compound	space group	system	theory	result
GeAsP	Pmc2₁	-	DFT (r2SCAN)	effective hole mass mh* along the direction of largest mass 1.46 m₀; DOS effective mass md* for holes 2.31 m₀; separation ΔE between the top valence band and the next lower band at the hole band edge 0.54 eV; smallest energy separation to the next band among states near the valence band maximum 0.03 eV; electron DOS effective mass m*_DOS (limited) 2.55 m₀
PtNa₂H₅	P4/mmm	-	isotropic Eliashberg theory in r2SCAN	superconducting critical temperature Tc from the isotropic Eliashberg equations 0.0 K
ZrTiS6	Pm	carriers: electrons	derived from a calculation of masses (PBEsol's bands fitted to HSE06's, without spin-orbit coupling)	limited density-of-states mass md for electrons with the HSE06 hybrid functional 0.95 m₀
AuOCl	P2₁/c	-	hybrid DFT (HSE06)	computed band gap Eg 1.67 eV